DFT results

crystal & theory & remark & adatom hop rate per path along the easy diffusion direction at 25 °C [s⁻¹] & adatom hop rate per path along the easy diffusion direction at 100 °C [s⁻¹] & adatom hop rate per path along the easy diffusion direction at 250 °C [s⁻¹] & adatom hop rate per path along the easy diffusion direction at 400 °C [s⁻¹] \\
\hline
single Cu adatom on the Ru_0.75Mg_0.25 top layer of Ru(0001) & transition-state theory on PBEsol & not checked against measurements; the added element's arrangement is assumed & 9.5 & 1900 & 830000 & 2.4e+07 \\
Cu/Ni(2 ML)/Cu(111) with the overlayer pseudomorphic, single adatom & transition-state theory on PBEsol & not checked against measurements; the added element's arrangement is assumed; only a scale, as the barrier is under 3 kT & 1.3e+11 & 2.3e+11 & 4.3e+11 & 6.1e+11 \\